Computed values

* the reaction Al(CH3CH(CH2)CH3)(Me-amd)* → Al(Me-amd)* + CH3CH(CH2)CH3* on Al-terminated NiAl(100), Me-amd: N,N'-dimethylacetamidinate: rev-vdW-DF2 r(Al···C) of the scissile bond in the transition structure 2.40 Å, modulus of the imaginary harmonic frequency of the transition structure on a rigid slab 491 cm-1, ΔZPE‡ (forward) -0.05 eV
* reaction Al(C$_{2}$H$_{5}$)$_{2}$* → Al(C$_{2}$H$_{5}$)* + C$_{2}$H$_{5}$* on Al/Cu-terminated η2-CuAl(001) (axes b < c < a): rev-vdW-DF2 r(Al···C) of the scissile bond in the transition structure 3.46 Å, modulus of the imaginary harmonic frequency of the transition structure on a rigid slab 40 cm-1, ΔZPE‡ (forward) -0.02 eV
* AlH(CH$_{3}$)Cl(ads) → AlHCl(ads) + CH$_{3}$(ads) on Ni$_{2}$Al$_{3}$(10$\bar{1}$1) with Al termination: rev-vdW-DF2 r(Al···C) of the scissile bond in the transition structure 2.79 Å, modulus of the imaginary harmonic frequency of the transition structure on a rigid slab 45 cm-1, net adsorbate charge at the transition state from Bader analysis -1.40 e, ΔZPE‡ (forward) -0.04 eV
* reaction Al(Me-amd)(C2H5)2* → Al(Me-amd)(C2H5)* + C2H5* on Al/Cu-terminated θ-CuAl2(101), Me-amd: N,N'-dimethylacetamidinate: rev-vdW-DF2 r(Al···C) of the scissile bond in the transition structure 2.42 Å, modulus of the imaginary harmonic frequency of the transition structure on a rigid slab 45 cm-1, net adsorbate charge at the transition state from Bader analysis -0.29 e, ΔZPE‡ (forward) -0.01 eV
* the reaction Al(C2H5)3Cl* + ZrCl3* → Al(C2H5)2Cl* + Zr(C2H5)Cl3* on Al-terminated D023-ZrAl3(110): rev-vdW-DF2 (remark: the saddle is only one stage's, and another may be higher; DFT didn't follow the whole path) r(Al···C) of the scissile bond in the transition structure 2.06 Å, length of the forming C-Zr bond in the transition state 3.24 Å, modulus of the imaginary harmonic frequency of the transition structure on a rigid slab 56 cm-1, net adsorbate charge at the transition state from Bader analysis -1.77 e, ΔZPE‡ (forward) 0.00 eV
* the reaction Al(Me-amd)(C2H5)2* → Al(Me-amd)(C2H5)* + C2H5* on Al/Ru-terminated RuAl(110), Me-amd: N,N'-dimethylacetamidinate: rev-vdW-DF2 r(Al···C) of the scissile bond in the transition structure 2.37 Å, modulus of the imaginary harmonic frequency of the transition structure on a rigid slab 105 cm-1, net adsorbate charge at the transition state from Bader analysis -0.34 e, ΔZPE‡ (forward) -0.02 eV
* elementary step Al(CH$_{3}$)$_{2}$Cl* → Al(CH$_{3}$)Cl* + CH$_{3}$* on CoAl(110) (Al/Co termination) precovered with 3.3 PF$_{3}$ per nm², lateral cell area: 0.91 nm²: rev-vdW-DF2 r(Al···C) of the scissile bond in the transition structure 2.17 Å, modulus of the imaginary harmonic frequency of the transition structure on a rigid slab 81 cm-1, net adsorbate charge at the transition state from Bader analysis 0.02 e, ΔZPE‡ (forward) 0.00 eV